Computed values

amorphous InGaZnO4 of low density (5.24 g/cm³), O atom (bonded to 1 In, 1 Ga and 1 Zn; to 2 In, 1 Ga and 1 Zn without the defect; 2.94 Å from the defect) at an O vacancy (charge +2; the missing O was bonded to 2 In and 2 Zn; nearest metals In at 2.0 Å, Zn at 2.2 Å, Zn at 2.3 Å, Ga at 3.4 Å and Ga at 3.8 Å)
functional: r2SCAN
remark: such values missed their lab check; a learned potential made the glass; includes a lasting rearrangement of the glass; the sign means little, as η is near 1
quadrupole coupling C_Q of ¹⁷O: 2.43 MHz
field-gradient asymmetry η: 0.98